HfZrS₄ in C2/m, sheet, 2 monolayers by PBE+D3(BJ) => cleavage energy 0.42 J m-2